First-principles data

Task: estimate the r2SCAN result for Co2PdSn2 [I4/mmm].
Answer: volume 17 Å³ per atom

Q: What does r2SCAN give for SnMoO4(TeO3) [P1]?
A: The volume is 18 Å³ per atom.

Q: What does r2SCAN+rVV10 give for CrNb4Se8 [P63/mmc]?
A: The volume is 20 Å³ per atom.

Q: What does r2SCAN give for Fe4GeSi4 [P4mm]?
A: The volume is 11 Å³ per atom.

Task: estimate the r2SCAN result for BaIn2ZrN4 [I-42m].
Answer: volume 17 Å³ per atom

Q: What does r2SCAN+U give for LaCoInO5 [Pbam]?
A: The volume is 13 Å³ per atom.

Task: estimate the r2SCAN result for ScGeBO5 [Cmme].
Answer: volume 10 Å³ per atom

Q: What does r2SCAN+rVV10 give for BePtSe3 [R3m]?
A: The volume is 20 Å³ per atom.

Q: What does r2SCAN give for Ca2La2O5 [C2/m]?
A: The volume is 17 Å³ per atom.

Task: estimate the r2SCAN+U+rVV10 result for BiTi2O5 [C2/m].
Answer: volume 13 Å³ per atom

Task: estimate the r2SCAN+rVV10 result for NaHgAs [P-62m].
Answer: volume 22 Å³ per atom

Task: estimate the r2SCAN+rVV10 result for ZrVSbO7 [P42/mmc].
Answer: volume 13 Å³ per atom